Simulation summary

V0.75Cr0.25 (space group Im-3m), disordered solid solution by r2SCAN → average magnitude of the local V spin moment (atomic spheres) 0.42 μ_B, average magnitude of the local Cr spin moment (atomic spheres) 1.39 μ_B